Relaxed structures from a DFT study of interstitial H near the interface of Al2SiO5 on GaN(0001)

They can include metastable forms and reference structures, such as a clean host or a free molecule. Learned potentials proposed many of the starting structures, and made any amorphous part.

A periodic cell (Al60Ga150H9N150O152Si30, charge -1), relaxed in HSE06:
551
Lattice="11.037 11.47 0 -11.92 11.47 0 0.5053 -0.5656 23.5528" pbc="T T T"
N -0.314 4.749 0.002
N 4.994 6.28 0.024
N -10.482 10.136 0.046
N -8.319 12.396 0.037
N 3.154 12.387 0.043
N 0.469 1.66 0.058
N 2.692 3.933 0.068
N -3.409 5.556 0.091
N -1.201 7.854 0.083
N -4.248 8.606 0.063
N 7.24 8.582 0.064
N 1.001 10.127 0.057
N -2.092 10.871 0.089
N 9.38 10.863 0.08
N 0.042 13.126 0.074
N 2.266 15.43 0.107
N -3.818 17.017 0.13
N -1.629 19.31 0.08
Ga 3.645 7.519 0.533
Ga -3.45 12.194 0.505
Ga 8.022 12.191 0.488
Ga -6.528 12.987 0.455
Ga 4.954 12.954 0.491
Ga 7.14 15.201 0.549
Ga -7.441 15.99 0.533
Ga 3.195 19.009 0.541
Ga -0.786 3.001 0.641
Ga 1.43 5.272 0.605
Ga -1.609 6.014 0.632
Ga -4.787 6.824 0.634
Ga -5.631 9.84 0.567
Ga 5.856 9.814 0.566
Ga 2.825 10.544 0.598
Ga -8.659 10.568 0.586
Ga -4.329 15.207 0.565
Ga 4.078 15.983 0.59
Ga 0.991 16.768 0.643
Ga -2.032 17.473 0.632
Ga -5.217 18.281 0.649
Ga 0.59 8.319 0.664
Ga -2.544 9.083 0.732
Ga -11.811 11.385 0.708
Ga -0.322 11.37 0.725
Ga -9.678 13.663 0.667
Ga 1.816 13.656 0.702
Ga -1.208 14.469 0.672
Ga 0.149 19.806 0.664
Ga -2.984 20.545 0.722
N -3.877 3.74 2.521
N -7.859 7.564 2.54
N 3.617 7.558 2.542
N -5.631 9.886 2.533
N 5.852 9.876 2.536
N -3.443 12.158 2.487
N 8.031 12.156 2.478
N -6.514 12.925 2.453
N 4.961 12.912 2.48
N -4.318 15.203 2.529
N -7.408 15.959 2.541
N -0.789 2.976 2.595
N 1.431 5.289 2.576
N -1.656 6.043 2.59
N -4.756 6.811 2.592
N 0.562 8.33 2.6
N -2.533 9.102 2.649
N -8.717 10.619 2.554
N 2.762 10.614 2.564
N -11.824 11.377 2.632
N -0.341 11.376 2.644
N -9.629 13.658 2.61
N 1.858 13.659 2.626
N -1.22 14.447 2.613
N 4.075 15.967 2.562
N 0.994 16.764 2.595
N -2.082 17.506 2.591
N -5.19 18.276 2.611
N 0.125 19.804 2.598
N -2.97 20.567 2.643
Ga 0.533 1.7 3.241
Ga -2.564 2.465 3.169
Ga 2.754 3.992 3.179
Ga -0.33 4.765 3.204
Ga -3.433 5.525 3.187
Ga -6.531 6.289 3.174
Ga 4.945 6.277 3.161
Ga 1.887 7.052 3.227
Ga -1.203 7.817 3.238
Ga -4.323 8.596 3.208
Ga 7.16 8.59 3.21
Ga -7.398 9.344 3.175
Ga 4.084 9.331 3.176
Ga -10.471 10.121 3.232
Ga 1.009 10.109 3.24
Ga -2.125 10.897 3.23
Ga 9.353 10.897 3.219
Ga -5.206 11.666 3.161
Ga 6.279 11.652 3.167
Ga -8.271 12.402 3.177
Ga 3.211 12.389 3.198
Ga -3.005 13.935 3.181
Ga -6.091 14.702 3.157
Ga 5.398 14.694 3.162
Ga 2.317 15.465 3.2
Ga -0.768 16.236 3.227
Ga -3.868 16.993 3.187
Ga 1.447 18.535 3.236
Ga -1.642 19.288 3.236
Ga 0.095 13.165 3.259
N -2.554 2.462 5.131
N 2.746 3.987 5.149
N -3.431 5.525 5.147
N -6.53 6.291 5.136
N 4.947 6.286 5.131
N 4.074 9.349 5.146
N -7.404 9.353 5.143
N -5.198 11.656 5.128
N 6.281 11.651 5.133
N -8.282 12.402 5.146
N -2.992 13.932 5.138
N -6.084 14.699 5.123
N 5.395 14.698 5.124
N -3.867 16.991 5.149
N 0.54 1.694 5.193
N -0.334 4.759 5.158
N 1.869 7.06 5.18
N -1.21 7.831 5.186
N -4.321 8.596 5.162
N 7.16 8.594 5.166
N -10.487 10.123 5.183
N 0.991 10.12 5.19
N -2.112 10.892 5.177
N 9.367 10.89 5.17
N 3.194 12.399 5.16
N 0.101 13.163 5.205
N 2.306 15.457 5.16
N -0.771 16.228 5.172
N 1.431 18.533 5.183
N -1.649 19.3 5.184
Ga 0.097 -0.088 5.823
Ga 2.315 2.209 5.799
Ga -0.789 2.977 5.779
Ga -3.878 3.735 5.763
Ga 4.51 4.508 5.765
Ga 1.435 5.268 5.787
Ga -1.658 6.035 5.772
Ga -4.769 6.802 5.767
Ga 6.707 6.797 5.762
Ga -7.832 7.571 5.794
Ga 3.645 7.563 5.79
Ga 0.559 8.339 5.826
Ga -2.553 9.101 5.797
Ga 8.926 9.101 5.793
Ga -5.648 9.872 5.786
Ga 5.83 9.865 5.787
Ga -8.72 10.623 5.812
Ga 2.759 10.616 5.819
Ga -0.344 11.377 5.833
Ga -3.438 12.16 5.795
Ga 8.043 12.16 5.789
Ga -6.527 12.927 5.775
Ga 4.954 12.923 5.776
Ga 1.875 13.677 5.811
Ga -1.23 14.445 5.791
Ga -4.322 15.205 5.766
Ga 4.074 15.979 5.769
Ga 0.996 16.742 5.795
Ga -2.1 17.507 5.778
Ga 0.118 19.815 5.823
N -0.783 2.978 7.733
N -3.878 3.734 7.718
N 4.502 4.511 7.723
N 1.435 5.274 7.739
N -1.649 6.04 7.718
N -4.775 6.801 7.719
N 6.702 6.797 7.718
N -7.832 7.567 7.741
N 3.643 7.563 7.741
N 8.928 9.096 7.749
N -5.654 9.874 7.743
N 5.824 9.87 7.743
N -3.427 12.159 7.746
N 8.053 12.159 7.741
N -6.538 12.933 7.727
N 4.94 12.932 7.726
N -1.225 14.446 7.742
N -4.321 15.202 7.723
N 4.062 15.982 7.723
N 0.995 16.746 7.743
N -2.09 17.509 7.722
N 0.087 -0.094 7.791
N 2.305 2.204 7.776
N 0.566 8.359 7.781
N -2.551 9.098 7.752
N -8.731 10.619 7.781
N 2.746 10.615 7.786
N -0.356 11.374 7.799
N 1.864 13.673 7.782
N 0.126 19.83 7.778
Ga -3.428 5.535 8.302
Ga -5.206 11.67 8.35
Ga 6.274 11.666 8.342
Ga -3.872 17.004 8.304
Ga 0.523 1.699 8.385
Ga -2.543 2.475 8.368
Ga 2.751 4.005 8.386
Ga -0.327 4.76 8.35
Ga -6.535 6.283 8.395
Ga 4.941 6.28 8.396
Ga 1.887 7.057 8.384
Ga -1.207 7.826 8.359
Ga -4.327 8.585 8.36
Ga 7.151 8.58 8.355
Ga -7.409 9.332 8.423
Ga 4.068 9.326 8.423
Ga -2.134 10.871 8.427
Ga 9.348 10.87 8.418
Ga -8.28 12.395 8.406
Ga 3.199 12.392 8.408
Ga 0.081 13.166 8.393
Ga -2.987 13.944 8.377
Ga -6.101 14.719 8.362
Ga 5.381 14.718 8.357
Ga 2.312 15.475 8.387
Ga -0.768 16.23 8.352
Ga 1.448 18.531 8.381
Ga -1.647 19.296 8.356
Ga -10.489 10.141 8.464
Ga 0.988 10.137 8.472
N -3.408 5.548 10.229
N -3.851 17.016 10.232
N -2.531 2.493 10.331
N -0.314 4.756 10.302
N 1.888 7.056 10.319
N -1.178 7.815 10.297
N -4.341 8.573 10.301
N 7.138 8.568 10.297
N -5.212 11.702 10.276
N 6.267 11.698 10.266
N -2.974 13.963 10.339
N -6.11 14.738 10.311
N 5.372 14.736 10.305
N -0.754 16.226 10.303
N 1.452 18.527 10.313
N -1.615 19.283 10.293
N 0.501 1.695 10.352
N 2.736 4.007 10.359
N -6.542 6.259 10.354
N 4.933 6.258 10.358
N -7.41 9.302 10.377
N 4.066 9.298 10.378
N -2.177 10.866 10.408
N 9.305 10.861 10.399
N -8.283 12.389 10.379
N 3.196 12.387 10.379
N 0.061 13.162 10.358
N 2.298 15.475 10.355
N -10.504 10.174 10.481
N 0.972 10.173 10.489
Ga -3.882 3.795 10.848
Ga -1.651 6.041 10.844
Ga -2.092 17.51 10.841
Ga 2.284 2.207 10.883
Ga -4.762 6.78 10.881
Ga 6.714 6.777 10.884
Ga 0.574 8.324 10.943
Ga -5.638 9.889 10.903
Ga 5.84 9.884 10.894
Ga -6.52 12.942 10.945
Ga 4.961 12.939 10.935
Ga 1.844 13.676 10.884
Ga -4.327 15.264 10.857
Ga 0.991 16.773 10.946
Ga 0.137 19.794 10.935
Ga -0.78 3.009 10.971
Ga 4.493 4.507 11.045
Ga 1.426 5.302 10.957
Ga -2.573 9.023 11
Ga 8.906 9.02 10.991
Ga 11.04 11.411 11.04
Ga -3.487 12.192 10.978
Ga 7.995 12.189 10.959
Ga -1.221 14.477 10.971
Ga 4.056 15.977 11.036
Ga -7.844 7.524 11.102
Ga 3.63 7.521 11.107
Ga -8.668 10.595 11.108
Ga 2.811 10.592 11.11
Ga -0.442 11.41 11.052
H -2.457 8.673 12.487
H -2.899 20.129 12.476
O 5.998 10.346 12.605
O -5.475 10.35 12.616
O 2.226 2.097 12.744
O -3.913 3.836 12.695
O -1.69 5.676 12.689
O -4.632 6.418 12.669
O 1.788 13.567 12.746
O -4.357 15.304 12.704
O -2.129 17.141 12.685
O -5.081 17.876 12.671
O 0.51 19.654 12.744
O 0.932 8.184 12.755
O 7.897 12.565 12.828
O -6.473 13.301 12.806
O 5.01 13.296 12.794
O 0.743 16.928 12.843
O -0.404 0.385 12.892
O -0.379 3.163 12.878
O 4.149 4.163 12.922
O 1.171 5.457 12.858
O 3.541 7.076 12.883
O 3.288 10.45 12.879
O -8.191 10.454 12.877
O -0.853 11.858 12.906
O -3.59 12.574 12.851
O -0.813 14.631 12.874
O 3.716 15.635 12.905
O 3.115 18.551 12.878
Al 6.665 13.742 13.414
Al -4.824 13.75 13.443
Al 0.608 1.781 13.509
Al -0.351 4.836 13.488
Al -3.288 5.44 13.494
Al 0.17 13.25 13.512
Al -0.778 16.306 13.467
Al -3.726 16.905 13.494
Al -8.066 13.72 13.608
Al 3.421 13.712 13.6
Al 2.139 6.651 13.793
Al 1.709 18.123 13.78
Al -2.431 11.68 13.911
Al 9.053 11.664 13.883
O -3.343 10.11 14.014
O 8.136 10.099 13.992
Si -5.028 10.087 14.102
Si 6.45 10.079 14.089
Si 0.54 8.819 14.188
Si 0.105 20.285 14.174
Al 6.357 7.039 14.279
Al -5.12 7.051 14.274
O -10.149 10.196 14.436
O 1.332 10.198 14.441
Si -8.62 10.803 14.373
Si 2.864 10.8 14.376
Si 3.839 16.237 14.435
Si 4.265 4.768 14.452
O -0.993 8.903 14.488
O -1.431 20.353 14.459
O -3.35 7.051 14.608
O 5.949 8.646 14.608
O -5.533 8.654 14.619
O -8.475 12.37 14.64
O 3.005 12.369 14.639
O -3.789 18.509 14.599
O 5.55 5.602 14.836
Al 8.831 8.64 14.835
O 5.119 17.077 14.823
O -2.724 4.495 14.863
Al -2.652 8.65 14.857
O -3.161 15.954 14.863
O 2.941 5.516 15.101
O 1.139 7.536 15.077
O -4.863 13.915 15.117
O 6.664 13.876 15.086
O -7.849 14.73 15.147
O 3.652 14.727 15.125
O 2.515 16.986 15.086
O 0.706 19.002 15.063
O 0.776 1.705 15.178
O -5.446 11.185 15.178
O 6.034 11.179 15.16
O 0.325 13.166 15.184
O -0.71 16.704 15.237
O -0.29 5.25 15.264
O 9.27 12.224 15.463
O -2.244 12.257 15.492
O -7.936 10.288 15.832
O 3.553 10.284 15.831
Si -1.719 4.757 16.023
Si -2.137 16.225 16.002
Al 0.098 6.753 16.449
O -2.891 9.256 16.42
O 8.612 9.252 16.397
Al -0.344 18.218 16.423
Al 1.044 0.822 16.573
Al 0.625 12.277 16.569
Si -5.283 13.901 16.62
Si 6.224 13.904 16.582
Al -6.324 11.108 16.657
Al 5.175 11.101 16.651
Al 3.172 13.877 16.74
O -1.387 3.354 16.817
O 4.855 12.99 16.83
Al -8.33 13.871 16.755
O -1.797 14.84 16.819
O 1.75 3.511 16.947
O -10.72 10.575 16.869
O 0.78 10.566 16.878
O -6.65 12.982 16.852
O 1.356 14.969 16.919
O -2.199 17.592 16.907
Al 2.769 5.041 16.979
O -1.787 6.108 16.956
Al 9.038 12.831 17.014
Al 2.348 16.516 16.954
Al -2.456 12.858 17.052
O 6.151 15.353 17.228
O -9.251 12.443 17.298
O 2.249 12.445 17.294
O -5.371 15.319 17.331
O 1.472 6.193 17.425
O -0.32 8.156 17.403
Al -8.839 10.636 17.38
Al 2.663 10.632 17.385
O 1.025 17.646 17.403
O -0.756 19.617 17.382
O 7.319 13.069 17.532
O -4.188 13.066 17.563
Al -0.186 14.701 17.649
Al 0.21 3.242 17.685
O 3.902 6.576 17.69
O -4.781 6.779 17.741
O 6.739 6.787 17.692
O 3.561 15.352 17.749
O 3.442 18.066 17.681
O 3.955 3.854 17.795
Si -3.333 9.712 17.848
Si 8.148 9.703 17.82
O -4.945 10.149 17.81
O 6.538 10.138 17.764
O -0.184 1.39 17.872
O -0.598 12.857 17.867
Si 0.405 9.419 17.98
Si -0.055 20.89 17.961
Al -3.059 6.731 18.229
O -9.461 9.049 18.179
O 2.035 9.046 18.194
O -7.282 10.788 18.205
O 4.217 10.798 18.206
O -2.545 11.194 18.244
O 8.925 11.189 18.222
Al -3.466 18.204 18.202
Al 1.967 18.788 18.442
Si -6.173 6.879 18.522
Si 5.354 6.878 18.494
Al 2.441 7.316 18.468
Al 5.11 15.538 18.604
Al -6.441 15.512 18.683
O -3.032 8.44 18.813
O 8.465 8.441 18.792
O -0.216 4.143 19.093
O -0.553 15.571 19.096
O 4.978 8.284 19.223
Al -6.073 10.022 19.211
Al 5.438 10.029 19.209
O -0.218 10.212 19.204
Al -1.157 11.636 19.25
O -3.004 16.794 19.216
O -0.689 21.658 19.19
O -2.689 5.313 19.27
O -6.543 8.281 19.266
Al 10.299 11.614 19.26
O -2.715 14.033 19.33
O -2.323 2.548 19.427
Al 7.099 13.192 19.405
O 5.425 5.591 19.525
Al -4.359 13.257 19.459
O 5.746 14.274 19.646
Si -2.101 15.555 19.609
O 4.918 17.045 19.552
Si -1.738 4.1 19.651
O -5.785 14.272 19.791
O 6.675 11.538 19.997
O 1.636 18.421 20.046
O 2.061 6.952 20.064
O -4.777 11.623 20.053
O -0.825 0.88 20.902
O -1.208 12.386 20.906
O -6.107 10.008 21.053
O 5.35 9.982 21.064
H -8.324 13.171 21.249
O -1.716 15.27 21.238
O 1.248 2.642 21.315
O -1.39 3.835 21.276
O 2.265 4.715 21.345
O -2.098 7.311 21.323
O -10.248 11.077 21.302
O 1.319 11.082 21.322
O 7.231 13.472 21.343
O -4.136 13.62 21.331
O 1.005 14.029 21.334
O 1.902 16.189 21.329
O -2.524 18.742 21.325
O 6.303 7.434 21.38
O -5.14 7.491 21.358
O 2.943 9.026 21.388
O -8.556 9.061 21.368
O -3.437 9.829 21.357
O 8.016 9.77 21.354
O 4.175 14.064 21.434
Al -2.03 2.149 21.53
Al 5.617 5.718 21.52
Al -5.833 5.876 21.521
O 0.25 6.027 21.487
Si 2.42 6.327 21.503
O 4.039 6.656 21.521
Al -6.883 8.439 21.545
O 0.231 8.65 21.475
Si 6.758 10.744 21.477
Si -4.709 10.789 21.481
Si 5.802 14.401 21.52
Si -5.498 14.703 21.53
O -7.086 15.379 21.516
O 6.223 15.95 21.508
O -4.801 16.161 21.49
O -0.103 17.501 21.505
Si 1.95 17.824 21.504
O 3.591 18.156 21.52
O -0.203 20.095 21.465
Al 0.443 4.236 21.62
Al 4.63 8.382 21.555
Al -2.405 13.638 21.589
Al 0.057 15.695 21.604
Al 0.846 1.032 21.742
Al 3.152 3.195 21.703
Al 7.892 8.049 21.711
Al -3.562 8.123 21.717
Si -9.972 9.594 21.823
Si 1.534 9.573 21.833
Al 0.418 12.451 21.77
Al 2.628 14.671 21.816
Si -0.612 7.319 21.877
Si -1.042 18.773 21.878
H -2.927 5.003 22.625
H -1.583 10.22 22.625
H 9.89 10.218 22.616
H 3.603 11.821 22.577
H -7.919 11.892 22.572
H -3.436 16.467 22.662
N -4.729 11.137 23.247
N 6.742 11.11 23.246
N -2.01 1.931 23.432
N 2.313 6.514 23.386
N -5.586 14.194 23.36
N 5.881 14.156 23.428
N 1.877 17.992 23.389
N -6.008 5.717 23.545
N -6.847 8.744 23.501
N 4.635 8.731 23.516
N -2.424 13.403 23.466
N -0.213 15.634 23.535
